First-principles data

α-cristobalite SiO2(101) with 4.9 single silanols per nm², band of the torsion of OH bonded to Si (mixed with the bend of MoH bonded to two N and O; the highest in wavenumber of 3 such; one mode per cell) at the reacting site after the step O-Mo(NMe2)3* → O-MoH(NMe2)2* + MeN=CH2 (earlier: Mo(NMe2)4 binds at O-H and loses NMe2 as HNMe2), 1.6 nm² cell by PBEsol (remark: such values missed their lab check in r2SCAN+rVV10; the product may have lower forms) → harmonic frequency 642 cm^-1